formula & symmetry & case & method & remark & work function φ [eV] \\
\hline
Cr-Ru-Ir-Ga compound CrRuIrGa & - & (110)-oriented film, about 10 Å thick & optB88-vdW & not the ground state & 4.8 \\
NbNiSi (niobium nickel silicide) & P4/nmm, no. 129 & (100) slab, 8.8 Å film & DFT (PBEsol) & - & 4.4 \\
Ta-Cu-Al compound TaCu$_2$Al & P4/mmm, no. 123 & (110) slab, 6.1 Å film & r2SCAN meta-GGA & - & 4.4 \\
MoRu6 & C2/m & (001) surface, 11.9 Å film & DFT (PBEsol) & - & 4.4 \\